First-principles data

DFT-r2SCAN gives F in I4/mmm, No. 139 a mean density of states in a window of roughly ±0.2 eV centred on E_F of 0.531 states/eV per atom and a mean Fermi velocity ⟨v_F⟩ of 7.006 10⁵ m/s.